Within HISS, an N vacancy near the interface of SiO2 on Si3N4 (4.6 Å into the amorphous Si3N4 from interface 1, at a site bonded to 3 Si) (remark: one site in one model; not converged with the cell's size; the same calculation in HSE06 missed its lab check) is found to have a defect level (+1/0) above EV of a-Si₃N₄ of 3.46 eV.